rev-vdW-DF2 predicts that SiO2(101)-supported Pd_5 (α-cristobalite phase, 2.4 –OSiMe3 and 2.4 –OH per nm² of surface) (best structure from the search, no reaction with the substrate) (remark: the same calculation in r2SCAN+rVV10 missed its lab check; an atom lies within the surface) has an energy per metal atom referenced to the bulk phase of the metal of 1.83 eV and a per-atom atomization energy of the supported cluster, to free atoms and the bare surface of 2.20 eV.
DFT-PBEsol gives a 3-atom Re cluster on hydroxylated monoclinic HfO2(-111), with 2.3 terminal OH and 2.3 bridging OH per nm² (lowest form found, including any reaction with the surface) (remark: the same calculation in r2SCAN+rVV10 missed its lab check; it reacts with the surface, and a lower structure may well be missing) an energy per metal atom referenced to the bulk phase of the metal of 3.44 eV and a per-atom atomization energy of the supported cluster, to free atoms and the bare surface of 5.34 eV.
r2SCAN+rVV10 gives Zn_6 cluster adsorbed on a freestanding MoS2 monolayer with a top-side S vacancy concentration of 1/16 (best structure from the search, no reaction with the substrate) (remark: this method missed its lab check; a larger cell may hold a lower, longer shape) an energy per metal atom referenced to the bulk phase of the metal of 0.73 eV and a per-atom atomization energy of the supported cluster, to free atoms and the bare surface of 0.95 eV.